Simulation summary

Task: estimate the r2SCAN+rVV10 result for NiSbTe (space group P3m1).
Answer: volume 22 A^3/atom

Q: What does PBEsol give for Cu₃InSe₄ (space group P-4m2, tetragonal)?
A: The volume is 22 A^3/atom.